First-principles data

Formula & Space group & System & Functional & Remark & Result & lab value \\
\hline
Ga$_{2}$NP & P3m1 & neutral copper at an interstitial site (Cu$_\text{i}$), calculated in a cell of 36 atoms & DFT-PBEsol & - & density of states within about 0.4 eV of the Fermi level 0.082 states/eV per atom & - \\
graphite (C) & P6$_{3}$/mmc & sheet, 3 monolayers & DFT (LDA) & - & cleavage energy 0.1 J/m2 & - \\
CdKSb & P4/nmm & sulfur incorporated on the antimony sublattice (S$_\text{Sb}$), substituted fraction x = 1/8 & DFT (r2SCAN) & - & lattice constant a 4.881 Å; lattice constant c 8.062 Å; mean distance from the doped site to its 4 nearest neighbours 2.892 Å; change in volume per atom -0.452 % & - \\
beta-Ge$_{3}$N$_{4}$ & P6$_{3}$/m & carbon incorporated on the nitrogen sublattice (C$_\text{N}$) (site 2 of 2), substituted fraction x = 1/16 & PBE+D3(BJ) & doubtful: it includes the strain energy of another functional's geometry & substitution energy 2.5 eV & - \\
InYN$_{2}$(100) surface & P4/nmm & 3.4 Å thick film & SevenNet-0 (machine-learned potential) & - & surface energy 1.2 J/m2 & - \\
Ga$_{2}$In$_{2}$Se$_{3}$Te & P3m1 & tin incorporated on the gallium sublattice (Sn$_\text{Ga}$) (site 2 of 2), substituted fraction x = 1/8 & MACE-MPA-0+D3(BJ) (machine-learned potential) & - & substitution energy 0.5 eV & - \\
Pb3SnSeTe3 & P4/mmm & (110) surface, 6.4 Å film & DFT (r2SCAN) & doubtful: it includes the strain energy of another functional's geometry & surface energy 0.1 J/m2 & - \\
TiZrPbSrO$_{6}$(100) surface & I$\bar{4}$ & 8.6 Å thick film & DFT-PBE & - & surface energy 0.9 J/m2 & - \\
AlIn$_{4}$N$_{2}$Sb$_{3}$(11$\bar{2}$0) surface & R3m & 8.3 Å thick film & r²SCAN+D3(BJ)-ATM & - & electron affinity 4.5 eV & - \\
LiCsSO$_{4}$ & P6$_{3}$ & neutral oxygen self-interstitial (O$_\text{i}$), calculated in a cell of 28 atoms & DFT-PBE & - & largest shift of a host atom 0.779 Å & - \\
bcc Fe(001) surface & - & 4.3 Å thick film & DFT-PBEsol & doubtful: it includes the strain energy of another functional's geometry & surface energy 3.2 J/m2 & Fe (Im-3m): mean surface energy = 1.95 J/m² \\
K$_{8}$Se$_{3}$S & Pm$\bar{3}$m & - & PET-OMat-S+D3(BJ) (machine-learned potential) & - & shear modulus (Hill average) 6.96 GPa; Young's modulus (Hill average) 18.32 GPa; highest zone-centre vibration of the computed cell 162.3 cm⁻¹; energy of mixing from K2Se and K2S in the Fm-3m structure 2.113 meV/atom; Poisson's ratio (Hill average) 0.317; longitudinal speed of sound in a polycrystal 3.396 km/s & - \\